Simulation summary

1. (0001) surface of α-Al2O3, hydroxylated with 15.3 bridging OH per nm², reaction O-H* + Al2Cl6 → O-Al2Cl5* + HCl (first ligand exchange), 1.37 nm² cell: rev-vdW-DF2//r2SCAN+rVV10 (remark: r2SCAN+rVV10 missed its lab check on barriers; a barrierless path may exist; a higher saddle may lie on the way; other bonds change too; the path ends above the lowest product, and the step's own rise may be far lower) maximum rise in energy from any state to a later one on the full reaction and desorption profile 1.18 eV
2. α-cristobalite SiO2(101) surface with 4.9 single silanol groups/nm², reaction O-Ta(NMe2)4* + OH → O-Ta(NMe2)3(NMeCH2)* + H2O (hydrogen abstraction by a radical; following O-H* + Ta(NMe2)5 → O-Ta(NMe2)4* + HNMe2; the grafted Ta is bonded to one O of the surface), 1.63 nm² cell: rev-vdW-DF2//r2SCAN+rVV10 (remark: not checked against measurements; no saddle was found) maximum rise in energy from any state to a later one on the full reaction and desorption profile 0.23 eV
3. inward diffusion of N at the Ru(10-11) surface, the most weakly bound atom of an adsorbed layer of 10.6 N atoms/nm² (7 per cell), with the others left on the surface, from its most stable site on the surface to that up to 2.15 Å deep: BEEF-vdW on rescaled rev-vdW-DF2 geometries (remark: not checked against measurements; metastable, as a structure with two adatoms bonded lies lower; the highest saddle may be that of a move along the surface) overall electronic energy barrier (w/o ZPVE) 1.40 eV
4. inward diffusion of B at the ferromagnetic Ni(111) surface, 2.1 B atoms/nm², from its most stable site on the surface to that up to 2.15 Å deep: rev-vdW-DF2 (remark: not checked against measurements) overall electronic energy barrier (w/o ZPVE) 0.93 eV, ZPE-corrected barrier minus uncorrected barrier -0.02 eV, preexponential factor A at 300 °C 8.5e+12 s⁻¹
5. β-Si3N4(0001) with 6.0 NH2 and 6.0 NH per nm², reaction N-TaCl4* + N2H4 → N-TaCl3(NHNH2)* + HCl (co-reactant's ligand exchange; following N-H* + TaCl5 → N-TaCl4* + HCl; the grafted Ta is bonded to one N of the surface; one surface proton has also moved), 1.50 nm² cell: rev-vdW-DF2//r2SCAN+rVV10 (remark: r2SCAN+rVV10 missed its lab check on barriers; a higher saddle may lie on the way; other bonds change too; the path ends above the lowest product, and the step's own rise may be far lower) maximum rise in energy from any state to a later one on the full reaction and desorption profile 1.98 eV
6. H diffusion toward the bulk at the Si/Ti-terminated (131) face of TiSi2 in the C54 phase, axes a < b < c, the most weakly bound atom of an adsorbed layer of 9.5 H atoms/nm² (7 per cell), with the others left on the surface, from its most stable site on the surface to that up to 2.15 Å deep: BEEF-vdW on rescaled rev-vdW-DF2 geometries (remark: not checked against measurements) overall electronic energy barrier (w/o ZPVE) 1.02 eV
7. hydroxylated β-Ga2O3(010) facet with 5.8 terminal OH and 5.8 bridging OH per square nanometre, reaction O-H* + Sn(NMe2)4 → O-Sn(NMe2)3* + HNMe2 (first ligand exchange), 1.37 nm² cell: HSE06-D3(BJ)//r2SCAN+rVV10 (remark: r2SCAN+rVV10 missed its lab check on barriers; a lower path may exist; the path ends above the lowest product, and the step's own rise may be far lower) maximum rise in energy from any state to a later one on the full reaction and desorption profile 0.40 eV